Computed values

Crystal  Symmetry  System  Functional  Remark  Result
Ge  -  Ti in an interstitial position ($\mathrm{Ti_{i}}$), at the measured lattice, charge +2, spin 1, about C3v symmetry, nucleus: Ge with 4 Ge at 2.44 to 2.45 Å, 6.19 Å from the atom with the most spin, mean of 6 alike  DD-PBE0 on HSE06 geometries  -  ∫(ρ↑ − ρ↓) dV over the atom's Voronoi cell 0.004 electrons
sinoite (N$_{2}$OSi$_{2}$)  -  vanadium atom occupying a Si lattice site, charge 0, spin 1/2, about C1 symmetry, nucleus: Si with 1 O at 1.62 Å and 3 N at 1.72 Å, 3.03 Å from the atom with the most spin, mean of 2 alike  HSE06  -  ∫(ρ↑ − ρ↓) dV over the atom's Voronoi cell 0.007 electrons; l = 0 projected spin population in the atom's PAW sphere 0.003 electrons; site-projected net spin of p character (PAW sphere) 0.004 electrons; N$_{d}$↑ − N$_{d}$↓ in the atom's PAW sphere 0.001 electrons
monoclinic HfO$_{2}$  -  Y–Sn complex ($\mathrm{Y_{Hf}}$–$\mathrm{Sn_{Hf}}$), charge +1, spin 1, about C1 symmetry, nucleus: Hf with 7 O at 2.01 to 2.34 Å, 3.8 Å from the atom with the most spin  DD-PBE0 on HSE06 geometries  -  ∫(ρ↑ − ρ↓) dV over the atom's Voronoi cell -0.016 electrons
low quartz (O$_{2}$Si)  -  Hg atom occupying a Si lattice site ($\mathrm{Hg_{Si}}$), charge +1, spin 3/2, about C1 symmetry, nucleus: Si with 4 O at 1.59 to 1.69 Å, 3.96 Å from the atom with the most spin  DD-PBE0 on HSE06 geometries  a lower, rearranged state exists; the ground state is unsure  ∫(ρ↑ − ρ↓) dV over the atom's Voronoi cell -0.012 electrons
AlN  -  Cd atom occupying an Al lattice site ($\mathrm{Cd_{Al}}$), charge 0, spin 1/2, about C3v symmetry, nucleus: Cd with 4 N at 2.12 to 2.26 Å, part of the defect, 2.26 Å from the atom with the most spin  PBEsol on HSE06 geometries  -  ∫(ρ↑ − ρ↓) dV over the atom's Voronoi cell 0.062 electrons
HfO$_{4}$Zr  Pc  La–F complex ($\mathrm{La_{Hf}}$–$\mathrm{F_{O}}$), polar orthorhombic phase, Hf and Zr in alternate (001) planes, charge -1, spin 1/2, on the O site with 1 Hf and 2 Zr at a mean 2.11 Å, about C1 symmetry, nucleus: Zr with 7 O at 2.07 to 2.21 Å, 3.31 Å from the atom with the most spin  PBEsol on HSE06 geometries  -  ∫(ρ↑ − ρ↓) dV over the atom's Voronoi cell 0.117 electrons
hexagonal La2O3  P-3m1  Ti on La's site, charge 0, spin 1/2, about Cs symmetry, nucleus: La with 7 O at 2.37 to 2.79 Å, 3.95 Å from the atom with the most spin, mean of 2 alike  HSE06  -  ∫(ρ↑ − ρ↓) dV over the atom's Voronoi cell 0.002 electrons; N$_{d}$↑ − N$_{d}$↓ in the atom's PAW sphere 0.001 electrons
m-O$_{2}$Zr  -  La–Cl complex ($\mathrm{La_{Zr}}$–$\mathrm{Cl_{O}}$), charge +1, spin 1/2, on the O site with 3 Zr at a mean 2.09 Å, about C1 symmetry, nucleus: Cl with 2 O at 2.35 to 2.68 Å, 3 Zr at 2.49 to 2.97 Å and 1 La at 2.84 Å, part of the defect, 2.35 Å from the atom with the most spin  r²SCAN on HSE06 geometries  this charge is never the stable one  ∫(ρ↑ − ρ↓) dV over the atom's Voronoi cell 0.157 electrons
rutile O$_{2}$Sn  P4$_{2}$/mnm  Pt atom occupying a Sn lattice site ($\mathrm{Pt_{Sn}}$), charge +1, spin 1/2, about D2h symmetry, nucleus: Sn with 6 O at 2.05 to 2.16 Å, 3.73 Å from the atom with the most spin, mean of 4 alike  r²SCAN on HSE06 geometries  -  ∫(ρ↑ − ρ↓) dV over the atom's Voronoi cell -0.002 electrons
zircon-type HfO$_{4}$Si  -  Y–N complex ($\mathrm{Y_{Hf}}$–$\mathrm{N_{O}}$), charge 0, spin 1, about Cs symmetry, nucleus: Hf with 7 O at 2.04 to 2.30 Å and 1 N at 2.23 Å, 2.23 Å from the atom with the most spin  DD-PBE0 on HSE06 geometries  -  ∫(ρ↑ − ρ↓) dV over the atom's Voronoi cell -0.017 electrons
cubic O$_{3}$Y$_{2}$  -  Ni atom occupying an Y lattice site ($\mathrm{Ni_{Y}}$), charge 0, spin 1/2, on the Y site with 6 O at a mean 2.28 Å, about Ci symmetry, nucleus: Y with 6 O at 2.20 to 2.35 Å, 4.0 Å from the atom with the most spin, mean of 2 alike  DD-PBE0 on HSE06 geometries  -  ∫(ρ↑ − ρ↓) dV over the atom's Voronoi cell 0.002 electrons
rutile (O$_{2}$Ti)  -  vacancy–Ga complex ($\mathrm{V_{O}}$–$\mathrm{Ga_{Ti}}$), charge 0, spin 1/2, about C1 symmetry, nucleus: Ti with 6 O at 2.00 to 2.02 Å, with the most spin  r²SCAN on HSE06 geometries  the defect's images may have set the spin's place  ∫(ρ↑ − ρ↓) dV over the atom's Voronoi cell 0.474 electrons
4H-CSi  -  Ti–O complex ($\mathrm{Ti_{Si}}$–$\mathrm{O_{C}}$), 4H polytype, charge -1, spin 1/2, on the hexagonal site of C and the quasi-cubic site of Si, about Cs symmetry, nucleus: Si with 4 C at 1.84 to 1.89 Å, 3.32 Å from the atom with the most spin, mean of 2 alike  r²SCAN on HSE06 geometries  -  ∫(ρ↑ − ρ↓) dV over the atom's Voronoi cell 0.009 electrons
AsGa  -  O–N complex ($\mathrm{O_{As}}$–$\mathrm{N_{As}}$), charge 0, spin 1/2, about Cs symmetry, nucleus: Ga with 1 N at 2.07 Å and 2 As at 2.55 Å, with the most spin  HSE06  this charge is never the stable one  ∫(ρ↑ − ρ↓) dV over the atom's Voronoi cell 0.412 electrons; l = 0 projected spin population in the atom's PAW sphere 0.149 electrons; site-projected net spin of p character (PAW sphere) 0.160 electrons; N$_{d}$↑ − N$_{d}$↓ in the atom's PAW sphere 0.006 electrons
zinc-blende GaP  F-43m  Hf on Ga's site, charge -1, spin 1, about C3v symmetry, nucleus: P with 3 Ga at 2.34 Å and 1 Hf at 2.49 Å, 2.49 Å from the atom with the most spin  DD-PBE0 on HSE06 geometries  -  ∫(ρ↑ − ρ↓) dV over the atom's Voronoi cell 0.058 electrons
diamond cubic Si  Fd-3m  Pt on Si's site next to Zn on Si's site, charge -1, spin 1/2, about Cs symmetry, nucleus: Si with 4 Si at 2.36 Å, 5.99 Å from the atom with the most spin, mean of 2 alike  HSE06  sensitive to the k-mesh  ∫(ρ↑ − ρ↓) dV over the atom's Voronoi cell 0.018 electrons; l = 0 projected spin population in the atom's PAW sphere 0.002 electrons; site-projected net spin of p character (PAW sphere) 0.006 electrons
zinc-blende SiGe  F-43m  Ag on Si's site, an ordered alloy, charge 0, spin 1/2, about Cs symmetry, nucleus: Ge with 3 Si at 2.38 to 2.40 Å and 1 Ag at 2.54 Å, with the most spin, mean of 2 alike  HSE06  not the lowest state that a search found; not HSE06's ground state; may be spin-contaminated; sensitive to the k-mesh  ∫(ρ↑ − ρ↓) dV over the atom's Voronoi cell 0.242 electrons; l = 0 projected spin population in the atom's PAW sphere 0.016 electrons; site-projected net spin of p character (PAW sphere) 0.131 electrons; N$_{d}$↑ − N$_{d}$↓ in the atom's PAW sphere 0.001 electrons
β-N$_{4}$Si$_{3}$  P6$_{3}$/m  Si–O complex ($\mathrm{Si_{N}}$–$\mathrm{O_{N}}$), charge -1, spin 1/2, on the N site with 3 Si at a mean 1.74 Å and the N site with 3 Si at a mean 1.74 Å, about C1 symmetry, nucleus: Si with 3 Si at 2.17 to 2.19 Å, part of the defect, 2.54 Å from the atom with the most spin  DD-PBE0 on HSE06 geometries  -  ∫(ρ↑ − ρ↓) dV over the atom's Voronoi cell 0.112 electrons
InP  -  H–Si complex ($\mathrm{H_{i}}$–$\mathrm{Si_{In}}$), charge +1, spin 1/2, about C3v symmetry, nucleus: In with 4 P at 2.54 to 2.55 Å, 2.55 Å from the atom with the most spin, mean of 3 alike  r²SCAN on HSE06 geometries  this charge is never the stable one  ∫(ρ↑ − ρ↓) dV over the atom's Voronoi cell 0.002 electrons
ZrSiO4  I41/amd  La on Zr's site next to interstitial H, charge +1, spin 1/2, about C1 symmetry, nucleus: Si with 4 O at 1.60 to 1.68 Å, 1.68 Å from the atom with the most spin  HSE06  this charge is never the stable one  ∫(ρ↑ − ρ↓) dV over the atom's Voronoi cell -0.007 electrons; l = 0 projected spin population in the atom's PAW sphere -0.002 electrons; site-projected net spin of p character (PAW sphere) -0.006 electrons
α-Al2O3  R-3c  Re on Al's site, charge +2, spin 1, about C1 symmetry, nucleus: Re with 6 O at 1.88 to 2.00 Å, part of the defect and with the most spin  HSE06  -  ∫(ρ↑ − ρ↓) dV over the atom's Voronoi cell 1.463 electrons; l = 0 projected spin population in the atom's PAW sphere 0.014 electrons; site-projected net spin of p character (PAW sphere) 0.015 electrons; N$_{d}$↑ − N$_{d}$↓ in the atom's PAW sphere 1.530 electrons
GaN  -  Fe–As complex ($\mathrm{Fe_{Ga}}$–$\mathrm{As_{N}}$), charge +1, spin 2, about C3v symmetry, nucleus: Fe with 3 N at 1.91 Å and 1 As at 2.30 Å, part of the defect and with the most spin  DD-PBE0 on HSE06 geometries  may be spin-contaminated  ∫(ρ↑ − ρ↓) dV over the atom's Voronoi cell 3.562 electrons
C  Fd$\bar{3}$m  O–N complex ($\mathrm{O_{C}}$–$\mathrm{N_{C}}$), charge 0, spin 1/2, about Cs symmetry, nucleus: C with 4 C at 1.53 to 1.55 Å, 2.33 Å from the atom with the most spin, mean of 2 alike  r²SCAN on HSE06 geometries  -  ∫(ρ↑ − ρ↓) dV over the atom's Voronoi cell 0.040 electrons